We ran r2SCAN-L on Ga2AlP2As (Fmmm, No. 69) and found that its density of states within about 0.4 eV of the Fermi level is 0.440 states/eV per atom.